DFT results

Compound & System & Functional & Remark & Core-level Ir 4f7/2 binding energy (from the Fermi level, calibrated to one measured line) [eV] & Core-level Ir 4f7/2 binding-energy shift (relative to the substrate's own line) [eV] \\
\hline
(2×2)-O_fcc/Ir(111) at θ_O = 0.25 & surface Ir atom (bonded to 9 Ir, and to O of the adsorbate; 1.2 Å below the adsorbate-free surface's top heavy atom; Ir-Ir 2.66 to 2.77 Å, Ir-adsorbate O 1.98 Å) beside reacted acetic acid (split into C2H3O (on Ir and O) and OH (on Ir)), adsorbate coverage of 0.98 per nm² & RPBE ΔSCF on r²SCAN+rVV10 geometries & other products may be lower & 60.95 & 0.14 \\